| Crystal | Space group | Functional | Calculated Eg (direct) [eV] |
|---|---|---|---|
| LiZnP | F-43m | hybrid DFT (HSE06) | 2.67 |
| diamond-cubic Ge | - | r²SCAN+rVV10 | 0.47 |